Computed values

compound & symmetry & system & method & calculated largest Eg near the Fermi energy [eV] & calculated HOMO-LUMO energy gap ΔEHL [eV] \\
\hline
GeF2 & P212121 & Pb substituting for Ge, 1 in 8 & DD-RSH-CAM & 6.681 & 6.681 \\